[r2SCAN+rVV10] pristine Ir(111) surface, reaction N2H4 → NH2* + NH2* (dissociative adsorption), 1.02 nm² cell (remark: not checked against measurements): binding energy before reaction (negative if bound) = -1.85 eV, reaction energy from separated reactants to product = -1.90 eV, reaction energy for the lowest-energy site found, from separated reactants to product = -2.76 eV